Crystal  Space group  Case  Theory  Calculated VBM–CBM gap [eV]  measured
Hg4ZnS5  I-4m2  (100) surface, 4.1 Å film  HSE06 hybrid DFT  2.23  -
tetragonal GaScY (100)  P4/nmm, no. 129  10.6 Å thick  HSEsol  0.00  -
tetragonal GaZn₂V  P4/mmm, no. 123  -  DFT-LDA  0.00  -
AgAu3Hg4S4  P-1  -  HSE06 hybrid DFT  1.15  -
tetragonal GaBa (100)  I4/mmm, no. 139  3.7 Å thick  rVV10+SOC  0.00  -
tetragonal AlInCu₂S₄ (100)  I4̄2m, no. 121  8.1 Å thick  HSE06 hybrid DFT  1.53  -
orthorhombic Ir₄W₃V  Imm2, no. 44  -  r2SCAN meta-GGA  0.00  -
In2TeS4  I4/m  (100) surface, 7.3 Å film  WC  1.75  -
tetragonal ordered Ta₀.₈Nb₀.₂Ir  P4/mmm, no. 123  -  OFR2  0.00  -
Nb2MoS6  -  sheet  GFN1-xTB (tight binding)  0.00  -
cubic CrNaCs₂F₆  Fm3̄m, no. 225  -  LDA+U  3.41  -
tetragonal In₅Ni₂Zr  I4/mmm, no. 139  -  HSE06 hybrid DFT  0.00  -
hexagonal Sn₃PtIr₂La₃ (101̄0)  P6̄2m, no. 189  13.0 Å thick  HSE12s  0.00  -
rhombohedral InSbTe₂ (112̄0)  R3m, no. 160  8.6 Å thick  HSE06 hybrid DFT  0.81  -
monoclinic Ag₂RbCsSSe  Pm, no. 6  -  mTASK  3.49  -
monoclinic RuSc₂GeSi (010)  C2/m, no. 12  8.1 Å thick  HSE06 hybrid DFT  0.00  -
orthorhombic TiB (110)  Pnma, no. 62  4.1 Å thick  r2SCAN meta-GGA  0.00  bulk TiB (Pnma): band gap = 0 eV (a metal, no gap)
monoclinic BiPd₄Pt  C2/m, no. 12  -  r2SCAN+SOC  0.00  -
orthorhombic MoW₅Ta₆ (010)  Immm, no. 71  20.4 Å thick  HSE06 hybrid DFT  0.00  -
Sb2SSeTe  Pm  -  HSE06+D3  0.47  -
trigonal Ru₃Nb₂Ti  P3̄m1, no. 164  -  r2SCAN meta-GGA  0.00  -
orthorhombic Au₂Nb (001)  Cmcm, no. 63  9.6 Å thick  r2SCAN+SOC  0.00  -
cubic SnZnCa (110)  F4̄3m, no. 216  11.7 Å thick  vdW-DF-cx  0.00  -
orthorhombic TiZrHf₂N₂ (010)  Amm2, no. 38  3.7 Å thick  MS-PBEl  0.00  -